DFT results

1. CaSc2In3 in No. 123: GGA-PBEsol (remark: without LO-TO splitting) highest phonon wavenumber at q = 0 (without LO–TO splitting) 194 cm⁻¹
2. VMo2B2 in No. 127: GGA-PBEsol (remark: without LO-TO splitting) highest phonon wavenumber at q = 0 (without LO–TO splitting) 687 cm⁻¹
3. Mn2ZnO6 in No. 162: r²SCAN (remark: without LO-TO splitting) highest phonon wavenumber at q = 0 (without LO–TO splitting) 653 cm⁻¹
4. FeIr3Ga2 in No. 123: GGA-PBEsol (remark: without LO-TO splitting) highest phonon wavenumber at q = 0 (without LO–TO splitting) 264 cm⁻¹